Computed values

compound	symmetry	method	average distance from the Au site to its 2 nearest neighbors [Å]
Au3ScY2O6	C2/m	r²SCAN	2.026